Calculated properties

PBEsol on HSE06 geometries run on monoclinic hafnium oxide (#14), Ta(Hf)-Si(Hf) pair, charge 0, spin 1/2, about C1 symmetry, nucleus: Ta with 7 O at 1.97 to 2.24 Å, part of the defect, 4.0 Å from the atom with the most spin (remark: transition-metal guests' couplings missed their lab check; the PAW potential made test molecules' isotropic parts too large; the isotropic part lacks core polarization) finished: isotropic hyperfine coupling constant of ¹⁸¹Ta = -14.6 MHz
HSE run on Ga vacancy near the interface between Al2O3 and In0.5Ga0.5As(110), In0.5Ga0.5As side of interface 1 (upper (110) face, against Al2O3), 1.0 Å deep, coordinated by 3 As + 1 O (remark: one site in one model; the defect moves or rebonds away from this site; this method missed its lab check) finished: Fermi-contact term A_iso for As-75, atom of highest spin density, q = +2 = 91.4 MHz
rev-vdW-DF2 run on SiH4 adsorbed on Ru(10-15) precovered with 5.9 Si per nm², 1.35 nm² cell (remark: it may split as it lands) finished: sum of net atomic Bader charges over the adsorbate = 0.06 e, Δφ on adsorption = -0.07 eV, top harmonic vibrational frequency of the adsorbed species = 2138 cm-1
HSE run on a Si dangling bond (backed by three Si) near the interface of HfSiO4 on Si(001), 0.5 Å into the Si from interface 2, the lower (001) face of Si against HfSiO4, total charge 0, reaction: Si• + HCl → Si-Cl + H (remark: one path at one site in one model; the released atom ends up bonded, not free; not checked against measurements) finished: initial-state energy on the reaction path, measured from the bare neutral dangling bond and isolated HCl = 0.42 eV, FS energy referenced to the separated reactants, neutral dangling bond and gas-phase HCl = -0.90 eV
LAK ΔSCF on r2SCAN geometries run on a-In–Ga–Zn–O with cation ratio In:Ga:Zn = 5:1:6, Zn atom (neighbours O at 1.94, 1.99, 2.01 and 2.05 Å; nearest metal Zn at 2.72 Å), defect-free, melt-quenched sample 6 (remark: not checked against measurements; a learned potential made the glass) finished: ΔBE(Zn 2p) relative to the Zn mean in the defect-free film = 0.12 eV
r2SCAN+rVV10 run on a 3-atom Mo cluster on α-cristobalite SiO2(101) with 2.4 OSiMe3 and 2.4 OH per nm², unreacted with the surface (remark: this method missed its lab check; may include a change of the surface itself; an atom lies within the surface; the two forms lie at unlike depths, so it's no preference of shape; rests on an intact structure that is metastable against reacting with the surface) finished: energy of the non-flat (heaped or upright) geometry referenced to the flat-lying geometry = -0.38 eV
TASK on r2SCAN geometries run on InN (space group P6_3mc) doped with 4.5×10²⁰ cm⁻³ of C replacing 1.39% of the In atoms, dopants neutral and periodically arranged, cell fixed at undoped r2SCAN, Wyckoff site symmetry m, no SOC (remark: not checked against measurements) finished: calculated average in-gap impurity band energy relative to the VBM = 0.34 eV, calculated bottom of the impurity band in the band gap, measured from the valence band maximum = 0.32 eV, calculated high-energy edge of the impurity band in the forbidden gap, measured from the top of the valence band = 0.36 eV, fractional occupancy f of the in-gap impurity band = 100 %, C contribution to the impurity band in the band gap = 0.0 %, in-gap IB weight on the NN atoms of C = 56 %
r2SCAN+rVV10 run on oxygen-vacancy–nitrogen complex near the interface of amorphous-HfO2-capped monolayer WS2, z = 1.1 Å into amorphous HfO2, with z = 0 at interface 1 (remark: one site in one model; the same calculation in HSE06 missed its lab check) finished: trap level Et(+1/-1) measured from EV of the WS2 monolayer = 1.32 eV
PBEsol + non-self-consistent spin-orbit coupling on rescaled r2SCAN geometries run on Al3Ir (P63/mmc), free-standing 0.98 nm diameter [0001] nanowire, 38 atoms per repeat, as Al28Ir10, 300 K, current along the wire (remark: not checked against measurements; partly reconstructed from the ideal cut; run without spin, though it may be magnetic) finished: ballistic conductance at E − EF = -0.2 eV = 3.37 G₀, ballistic conductance at E − EF = -0.1 eV = 4.38 G₀, ballistic conductance at E − EF = +0.1 eV = 3.80 G₀, ballistic conductance at E − EF = +0.2 eV = 4.26 G₀
HSE run on Aurivillius-phase strontium bismuth tantalate (#36), Ba(Ta) finished: highest stable charge state = 1 e, lowest stable defect charge state = -3 e
collision-limit rate theory on ωB97M-V//ωB97X-D3(BJ) run on the gas-phase ligand exchange CuI + TiCl4 → CuCl + TiCl3I (remark: not checked against measurements; no saddle was found, and the real rate may be far lower; one step's saddle wasn't found in DFT) finished: upper bound on log₁₀(k∞/k_coll) at 100 °C = -7.2, upper bound on log₁₀(k∞/k_coll) at 200 °C = -5.6, upper bound on log₁₀(k∞/k_coll) at 300 °C = -4.6, upper bound on log₁₀(k∞/k_coll) at 400 °C = -3.8
HSE run on 2H-MoTe2 (P63/mmc), Li on Mo's site finished: nearest-neighbour Li–Te distance, charge state 0 = 2.68 Å, displacement of Li from the lattice site in charge state 0 = 0.57 Å, nearest-neighbour Li–Te distance, charge state -1 = 2.66 Å, displacement of Li from the lattice site in charge state -1 = 0.55 Å, nearest-neighbour Li–Te distance, charge state -2 = 2.70 Å, displacement of Li from the lattice site in charge state -2 = 0.31 Å
HSE run on cubic yttrium oxide, Va(Y)-Ge(Y) pair, charge -1, spin 1/2, on the Y site with 6 O at a mean 2.28 Å and the Y site with 6 O at a mean 2.28 Å, about C1 symmetry, nucleus: Y with 6 O at 2.20 to 2.50 Å, 2.22 Å from the atom with the most spin (remark: this charge is never the stable one) finished: spin-up minus spin-down electron count in the atom's Voronoi cell = -0.007 electrons, l = 0 projected spin population in the atom's PAW sphere = -0.002 electrons, net p-electron spin within the atom's projector augmented-wave sphere = -0.005 electrons, integrated d spin density inside the atomic PAW sphere = -0.009 electrons, f-orbital spin population in the atom's PAW sphere = 0.002 electrons
HSE run on diamond cubic silicon, C(i)-Zn(Si) pair, μ_tot(q = -1) = 1 μB, μ_tot(q = -2) = 0 μB, q = -1 in a metastable atomic configuration (remark: the same atoms are lower as another defect; such energies were too low in their lab check) finished: vertical photoionization energy for electron emission from charge state -2 = 0.24 eV, vertical emission energy for radiative hole capture at charge state -2 = 0.90 eV, vertical photoionization energy for hole emission from charge state -1 = 1.10 eV
ωB97M-V/SMD//B3LYP-D4 with no outer waters run on [Ce(NO3)(H2O)8]³⁺ in aqueous solution, tricapped trigonal prismatic, singlet, ligand bound by 1 O; ligand, in any protonation state: nitrate finished: HOMO energy = -11.012 eV, orbital energy of the possibly diffuse LUMO = -3.531 eV, ΔE_solv (continuum model) = -1983.7 kJ/mol, molecular dipole moment referenced to the center of mass = 27.25 D
r2SCAN ΔSCF on r2SCAN+rVV10 geometries run on bare Mo(110) slab, surface Mo atom (bonded to 10 Mo, and to C and Co of the adsorbate; level with the adsorbate-free surface's top heavy atom) beside the adsorbed product of the step CCTBA → CO* + C11H10Co2O5* (CCTBA dissociates at its Co-C bond), adsorption density 0.89 nm⁻² (remark: its lab check passed, but had no case like this; the product may have lower forms) finished: Mo 3d5/2 core-level binding energy relative to EF (calibrated against one experimental peak) = 227.79 eV, Mo 3d5/2 relative binding energy (substrate line set to zero) = -0.10 eV, ΔBE_initial(Mo 3d5/2) vs. substrate peak = -0.10 eV, relaxation contribution to the Mo 3d5/2 chemical shift with respect to the substrate peak = 0.00 eV